Computed values

Crystal, Case, Functional, Si(central)–Si(leaving) bond length [Å], Unsigned wavenumber of the imaginary mode [cm⁻¹], Incipient Si–F bond length [Å], Angle between the incoming and leaving groups at the reaction center [°]
first TS in HF2⁻-mediated Si-Si bond cleavage of the silicon cluster SiF3-Si(OH)3 in water, "3 further explicit waters, etchant at 1 mol/L, associative path; at this point: Si-F forms", B3LYP-D4/C-PCM, 2.349, 144, 2.283, 82